DFT results

r2SCAN meta-GGA gives S₂Y (space group C2/m, No. 12) a shear modulus of 33 GPa and a Young's modulus E of 86 GPa.

r2SCAN meta-GGA gives C₇Y₄ (space group P2₁/c, No. 14) a shear modulus of 68 GPa and a Young's modulus E of 172 GPa.

r2SCAN+rVV10 predicts that Mg₂O₈Sn₃ (space group P6₃mc, No. 186) has a shear modulus of 63 GPa and a Young's modulus E of 164 GPa.

r2SCAN meta-GGA predicts that CuGaSe₃Zn (space group C222, No. 21) has a shear modulus of 31 GPa and a Young's modulus E of 82 GPa.

r2SCAN meta-GGA predicts that HoMo6Se8 (space group R-3) has a shear modulus of 39 GPa and a Young's modulus E of 101 GPa.

r2SCAN meta-GGA gives In₃S₅Tl (space group C2/m, No. 12) a shear modulus of 17 GPa and a Young's modulus E of 44 GPa.

GGA-PBEsol predicts that LaPtGe (space group I41md) has a shear modulus of 32 GPa and a Young's modulus E of 87 GPa.

r2SCAN+rVV10 gives BiMoO₄ (space group Cmcm, No. 63) a shear modulus of 67 GPa and a Young's modulus E of 173 GPa.

r2SCAN meta-GGA predicts that Fe₄Ni (space group Fmmm, No. 69) has a shear modulus of 55 GPa and a Young's modulus E of 149 GPa.

r2SCAN meta-GGA gives Nb3C (space group Pmmn) a shear modulus of 91 GPa and a Young's modulus E of 238 GPa.

GGA-PBEsol predicts that BiCo₂O₆ (space group P3̄1m, No. 162) has a shear modulus of 77 GPa and a Young's modulus E of 194 GPa.

r2SCAN meta-GGA predicts that ScCuPb (space group P63mc) has a shear modulus of 52 GPa and a Young's modulus E of 129 GPa.

r2SCAN+rVV10 predicts that BeCdS₂ (space group Pna2₁, No. 33) has a shear modulus of 34 GPa and a Young's modulus E of 89 GPa.

r2SCAN+U predicts that O₃₂Sr₃V₁₂Zn (space group Cm, No. 8) has a shear modulus of 31 GPa and a Young's modulus E of 79 GPa.

r2SCAN+rVV10 predicts that CrDySe₃ (space group Pnma, No. 62) has a shear modulus of 40 GPa and a Young's modulus E of 101 GPa.

r2SCAN+rVV10 predicts that Sr3IrZn3 (space group C2/m) has a shear modulus of 17 GPa and a Young's modulus E of 44 GPa.